r2SCAN+U run on CaCu2F6 (space group I4/mmm) finished: unsigned quadrupole coupling constant (QCC) of Cu = 113 MHz, highest zero-field quadrupole resonance frequency of the Cu nuclei = 56.4 MHz
r2SCAN+rVV10 run on monoclinic Ag2Cs6Br3Cl (space group C2/m) finished: Cl 3p PDOS per atom integrated over occupied states = 5.8, occupied Cl 3p band center relative to the valence band maximum = -3.03 eV